r2SCAN+rVV10 run on SrCaZnBi2 in Cmc21 finished: 11 component of the elastic stiffness tensor in Voigt notation = 87.5 GPa, 12 component of the elastic stiffness tensor in Voigt notation = 33.1 GPa, 13 component of the elastic stiffness tensor in Voigt notation = 21.9 GPa, 22 component of the elastic stiffness tensor in Voigt notation = 70.6 GPa, 23 component of the elastic stiffness tensor in Voigt notation = 15.6 GPa, 33 component of the elastic stiffness tensor in Voigt notation = 54.3 GPa